Computed values

[HSE06 ΔSCF on r2SCAN+rVV10 geometries] amorphous SiO2 surface at a coverage of 4.1 OH per nm², C atom (in C3H10N, which has no bond to the surface; bonded to 3 H and N) of reacted HNEtMe (turned into C3H10N (with H from the slab, with no bond to the surface)), 0.69 nm⁻² coverage (remark: its lab check passed, but had no case like this; one small patch, and a learned potential made the glass; the surface is metastable, as it has a lower form; other products may be lower): carbon 1s ionisation energy referred to the adsorbate-free surface's vacuum level after calibration against a single measured line = 292.44 eV
[HSE06 ΔSCF on r2SCAN+rVV10 geometries] α-Al2O3 (0001) (hydroxylated, bridging OH: 15.3 nm⁻²), C atom (in C7H9Ru; bonded to 3 C and Ru) of the adsorbed product of the step O-H* + Ru(EtCp)2 → O-Ru(EtCp)* + EtCpH, 0.73 nm⁻² coverage (remark: its lab check passed, but had no case like this; the product may have lower forms): carbon 1s ionisation energy referred to the adsorbate-free surface's vacuum level after calibration against a single measured line = 289.03 eV
[RPBE ΔSCF on r2SCAN+rVV10 geometries] bare Mo(110), C atom (bonded to 3 H and C, and to Mo of the surface) of intact adsorbed acetylacetone (enol), coverage 0.89 per nm² (remark: its lab check passed, but had no case like this): C 1s BE (vs. EF, one-point calibration to experiment) = 285.12 eV
[HSE06 ΔSCF on r2SCAN+rVV10 geometries] bare (-111) surface of monoclinic HfO2, C atom (in C4H12NSi; bonded to 3 H and N; one of 2 alike) of reacted SiMe2(NMe2)2 (split into C4H12NSi (on Hf and O) and C2H6N (on Hf)), 0.76 nm⁻² coverage (remark: its lab check passed, but had no case like this; other products may be lower): carbon 1s ionisation energy referred to the adsorbate-free surface's vacuum level after calibration against a single measured line = 291.33 eV
[r2SCAN ΔSCF on r2SCAN+rVV10 geometries] clean Si-Co-Si trilayer-terminated CoSi2(111), C atom (bonded to 2 H and O, and to Si of the surface) of intact adsorbed HCHO, 0.91 nm⁻² coverage (remark: its lab check passed, but had no case like this): C 1s BE (vs. EF, one-point calibration to experiment) = 284.99 eV
[r2SCAN ΔSCF on r2SCAN+rVV10 geometries] adsorbate-free Ru (0001) facet, C atom (in C6H5S; bonded to 2 C and S, and to Ru of the surface) of reacted PhSH (split into C6H5S (on Ru) and H (on Ru)), 0.99 nm⁻² coverage (remark: its lab check passed, but had no case like this; other products may be lower): C 1s BE (vs. EF, one-point calibration to experiment) = 284.67 eV
[r2SCAN ΔSCF on r2SCAN+rVV10 geometries] Ir(111) surface with a 1/4 ML (2×2) oxygen overlayer in fcc hollow sites, C atom (bonded to 2 H, C and Al; one of 3 alike) of intact adsorbed AlEt3, 0.98 nm⁻² coverage (remark: its lab check passed, but had no case like this; at best metastable, as a reacted form is lower): C 1s BE (vs. EF, one-point calibration to experiment) = 282.54 eV
[PBEsol ΔSCF on r2SCAN+rVV10 geometries] clean Si(100)-p(2×2) surface with asymmetric dimers, C atom (in C2H6N; bonded to 3 H and N; 1.7 Å above the adsorbate-free surface's top heavy atom) of reacted Sn(NMe2)4 (split into C6H18N3Sn (on Si) and C2H6N (on Si)), 0.85 nm⁻² coverage (remark: its lab check passed, but had no case like this; other products may be lower): carbon 1s ionisation energy referred to the adsorbate-free surface's vacuum level after calibration against a single measured line = 290.46 eV